Calculated properties

Crystal, Symmetry, Case, Functional, Remark, E_f [eV]
ordered In0.375Ga0.25Al0.375P, "Pm, monoclinic", "neutral vacancy on the P sublattice (site 4 of 8), 32-atom cell, chemical potentials of the pure elements", DFT-PBEsol, doubtful, 2.43
Rb2CuTaS4, "Fddd, orthorhombic", "neutral vacancy on the S sublattice, 32-atom cell, chemical potentials of the pure elements", DFT-HSE06, doubtful: it includes the strain energy of another functional's geometry, 3.60
La2MnNiO6, P21/c, "neutral O interstitial, 40-atom cell, from the pure elements", r²SCAN+rVV10, "doubtful: the cells may differ in a second way, such as a distortion that only some of them made, so their differences needn't come from the stated change", 2.08
VOF3, -, "neutral O vacancy in a sheet, 40-atom cell, from the pure elements", DFT-HSE06, -, 1.57
Ba3PtO4, "I4/mmm, tetragonal", "neutral vacancy on the Pt sublattice, 32-atom cell, chemical potentials of the pure elements", mBEEF, doubtful: it includes the strain energy of another functional's geometry, 1.46
ScSb3Se3Te3, "Cm, monoclinic", "neutral native Se interstitial, 30-atom cell, chemical potentials of the pure elements", PET-OMAD-S+D3(BJ) (machine-learned potential), -, 1.67
RuCo2CuAl4, "R-3m, rhombohedral", "neutral vacancy on the Co sublattice, 32-atom cell, chemical potentials of the pure elements", SevenNet-l3i5 (machine-learned potential), -, 0.59
ZrTaSeTe3, P3m1, "neutral Te vacancy (site 1 of 3), 24-atom cell, from the pure elements", PET-OMAD-S (machine-learned potential), doubtful: it includes the strain energy of another functional's geometry, 1.90
Zr3S2Se3Te, -, "neutral vacancy on the Zr sublattice (next to 1 S, 4 Se and 1 Te) in a sheet, 27-atom cell, chemical potentials of the pure elements", SevenNet-l3i5 (machine-learned potential), -, 4.95
In3Al5PAs7, Pm, "neutral In vacancy (site 2 of 3), 32-atom cell, from the pure elements", DFT-r2SCAN, doubtful, 3.83
Hf4Co7Ge3Si3, "R3m, rhombohedral", "neutral vacancy on the Co sublattice (6-fold site), 34-atom cell, chemical potentials of the pure elements", SevenNet-0 (machine-learned potential), -, 1.20
Al7P3As4, R3m, "neutral Al vacancy (site 1 of 7), 56-atom cell, from the pure elements", r²SCAN+rVV10, doubtful: it includes the strain energy of another functional's geometry, 4.50